DFT (PBEsol) predicts that AlNaSe2 in R-3m has an incompressibility of 52 GPa. r2SCAN meta-GGA gives NbS4Sc in C2/m a density of 2.986 g/cm³, a ⟨dNN⟩ of 2.370 Å, a lattice constant a of 15.32 Å, a b lattice parameter of 4.960 Å, a c-axis length of 8.169 Å and an interaxial angle β in the conventional cell of 107.5 °. TM predicts that AgCd2Sc in Fm-3m has a calculated E_gap of 0.0 eV. optB88-vdW predicts that InGa2BAs4 in R3m (remark: doubtful: it includes the strain energy of another functional's geometry) has a formation energy per atom of 0.0 eV per atom. DFT (PBEsol) predicts that Ca4F4SeTe in Cmmm ((001) plane strained biaxially by +3%) has a V/N of 19 Å^3/atom. HSE06 hybrid DFT predicts that Zr2O in Pnnm has a V/N of 16 Å^3/atom. GW (G0W0 from HSE06) predicts that iridarsenite (As2Ir) has a calculated Eg (direct) of 1.831 eV. DFT (PBEsol) gives TiNbMoCu in F-43m a calculated E_gap of 0.0 eV. r2SCAN meta-GGA predicts that CdZn3S3Se in R3m (on the lattice of MgZn3S3Se) has a calculated E_gap of 1.9 eV. AM05 gives CdInLi2 in F-43m an average DOS within approximately ±0.2 eV of the Fermi level of 0.250 states/eV per atom and an average Fermi velocity of 11.08 10⁵ m/s. PBEsol+DMFT gives Ba2Cu3O5 in Cmmm a max. long-lived d moment (PM state) of 0.364 μB, a largest instantaneous d-electron local moment of 0.908 μB and an effective mass enhancement of 3.249. HSE06 hybrid DFT gives Zr3Ag in Pm-3n (on the lattice of Zr3Zn) an average DOS within approximately ±0.2 eV of the Fermi level of 0.829 states/eV per atom. DFT-LDA predicts that V2NiPd5 in I4/mmm (remark: doubtful: it includes the strain energy of another functional's geometry) has a formation energy per atom of -0.2 eV per atom. MACE-MPA-0 (machine-learned potential) predicts that Ba2NbO4 in I4/mmm has an elastic modulus C44 of 39.09 GPa, a Poisson's ratio (Voigt–Reuss–Hill average) of 0.268, a polycrystalline longitudinal sound velocity of 4.778 km s⁻¹, a S-wave velocity of the polycrystalline material of 2.689 km s⁻¹ and an elastic-constant Debye temperature TD of 346.5 K. vdW-DF3-opt2 gives N2Sc2Zr in R-3m an average DOS within approximately ±0.2 eV of the Fermi level of 0.479 states/eV per atom. r2SCAN meta-GGA predicts that CdMg2Te4Zn in I-42m has an electron effective mass of 0.16 m₀.